Calculated properties

When electrons as charge carriers in SnP₂O₇ [P1̄, no. 2] is calculated with r2SCAN + spin-orbit coupling, the largest ratio of power factor to scattering time at 300 K is 3.3 ×10¹⁰ W/(m K² s), the largest ratio of power factor to scattering time at 600 K is 8.9 ×10¹⁰ W/(m K² s) and the largest ratio of power factor to scattering time at 900 K is 15 ×10¹⁰ W/(m K² s).
We ran HSE06 + spin-orbit coupling on electrons as charge carriers in ordered Ba₃As₀.₅P₁.₅ [R3, no. 146] and found that its largest ratio of power factor to scattering time at 300 K is 2.2 ×10¹⁰ W/(m K² s), its largest ratio of power factor to scattering time at 600 K is 5.8 ×10¹⁰ W/(m K² s) and its largest ratio of power factor to scattering time at 900 K is 10 ×10¹⁰ W/(m K² s).
We ran HSE06 + spin-orbit coupling on electrons as charge carriers in Na₄P₂S₆ [C2/m, no. 12] and found that its (PF/τ)_max (300 K, abs(S) ≥ 100 μV/K) is 4.1 ×10¹⁰ W/(m K² s).
When p-type transport in InO [I4/mmm, no. 139] is calculated with HSE06 + spin-orbit coupling, the largest ratio of power factor to scattering time at 300 K is 16 ×10¹⁰ W/(m K² s), the largest ratio of power factor to scattering time at 600 K is 35 ×10¹⁰ W/(m K² s) and the largest ratio of power factor to scattering time at 900 K is 53 ×10¹⁰ W/(m K² s).
We ran HSE06 + spin-orbit coupling on p-type transport in ordered CdSe₀.₅S₀.₅ [P3m1, no. 156] and found that its (PF/τ)_max (300 K, abs(S) ≥ 100 μV/K) is 4.5 ×10¹⁰ W/(m K² s).
We ran r2SCAN + spin-orbit coupling on electrons as charge carriers in galena (PbS) (remark: The undoped crystal's own electrons and holes change the coefficient by 10 μV/K or more up to 10¹⁸ per cm³ at 300 K, up to 10¹⁹ at 600 K and up to 10¹⁹ at 900 K, and the second set's often at heavier doping and lower temperature too. Those values hang on the gap, and on giving electrons and holes the same relaxation time. r2SCAN usually makes a gap too narrow. HSE06 gives these bands a gap of 0.29 eV) and found that its (PF/τ)_max (300 K, abs(S) ≥ 100 μV/K) is 4.1 ×10¹⁰ W/(m K² s), its (PF/τ)_max (600 K, abs(S) ≥ 100 μV/K) is 16 ×10¹⁰ W/(m K² s) and its (PF/τ)_max (900 K, abs(S) ≥ 100 μV/K) is 41 ×10¹⁰ W/(m K² s).
We ran r2SCAN + spin-orbit coupling on electrons as charge carriers in 1T-PtS₂ (remark: The undoped crystal's own electrons and holes change the coefficient by 10 μV/K or more up to 10¹⁹ per cm³ at 900 K, and the second set's often at heavier doping and lower temperature too. Those values hang on the gap, and on giving electrons and holes the same relaxation time. r2SCAN usually makes a gap too narrow. HSE06 gives these bands a gap of 1.29 eV) and found that its largest ratio of power factor to scattering time at 300 K is 54 ×10¹⁰ W/(m K² s), its largest ratio of power factor to scattering time at 600 K is 130 ×10¹⁰ W/(m K² s) and its largest ratio of power factor to scattering time at 900 K is 190 ×10¹⁰ W/(m K² s).
When electrons as charge carriers in Ca₂ZnP₂ [Cmc2₁, no. 36] is calculated with r2SCAN + spin-orbit coupling, the largest ratio of power factor to scattering time at 300 K is 8.4 ×10¹⁰ W/(m K² s), the largest ratio of power factor to scattering time at 600 K is 22 ×10¹⁰ W/(m K² s) and the largest ratio of power factor to scattering time at 900 K is 37 ×10¹⁰ W/(m K² s).